Within scalar-relativistic MP2, an isolated pair of neutral Fe and Pb atoms (lowest electronic state found, head-on collision, by centre-of-mass energy) (remark: not checked against measurements; lacks spin-orbit coupling, which matters here) is found to have a minimum approach distance at an energy of 1 eV of 2.061 angstrom, a minimum approach distance at an energy of 3 eV of 1.905 angstrom and a minimum approach distance at an energy of 100 eV of 1.151 angstrom.
gaseous [GaF3]2 (name: gallium trifluoride dimer) was studied in r²SCAN-D4//ωB97X-D3(BJ) (remark: not checked against measurements), where its adiabatic ionization energy equals 12.78 eV, its VEA equals 1.17 eV, its adiabatic EA with rearrangement of the anion equals 2.40 eV and its vertical detachment energy of the rearranged anion equals 5.20 eV.
single Mg atom on freestanding pristine monolayer 1H-TaS₂ (in its adsorbed configuration) was studied in rev-vdW-DF2 (remark: the same calculation in r2SCAN+rVV10 missed its lab check), where its normal distance to the central plane of the 2D layer equals 2.84 angstrom.
Within HSE06 on r²SCAN geometries, a recoiling C atom in SiC (space group F-43m) (bonded to 4 Si, 184-atom cell at 0 K, kicked along [-0.08 -1 -0.75], 33° from pointing at a bonded neighbour, on a line that passes 0.5 Å from the C atom 3.0 Å ahead, one trajectory after a recoil of 29.7 eV) (remark: not checked against measurements) is found to have an excess potential energy ΔE_pot over the pristine lattice at the trajectory's highest-energy snapshot of 24.48 eV.